Calculated properties

r2SCAN+DMFT at 600 K with a fixed double counting run on Ca3Pd2Zn9 (space group Immm, No. 71) finished: magnetic ions' share of the states at the poorer edge of the gap by DMFT, taken as 0 if there is no gap or a wide band sets it = 0.00 %
PBEsol+DMFT at 600 K with a fixed double counting run on Be3Mn12Nb8Zn (space group P2/m, No. 10), double counting: fixed, bands: pbesol, kelvin: 600 finished: magnetic ions' share of the states at the poorer edge of the gap by DMFT, taken as 0 if there is no gap or a wide band sets it = 0.00 %
PBEsol+DMFT at 600 K run on CrN3Th2 (space group Immm, No. 71), double counting: following, bands: pbesol, kelvin: 600 finished: magnetic ions' share of the states at the poorer edge of the gap by DMFT, taken as 0 if there is no gap or a wide band sets it = 0.00 %
PBEsol+DMFT at 600 K run on Ni3O11Pb3 (space group Pn-3, No. 201), double counting: following, bands: pbesol, kelvin: 600 finished: magnetic ions' share of the states at the poorer edge of the gap by DMFT, taken as 0 if there is no gap or a wide band sets it = 0.00 %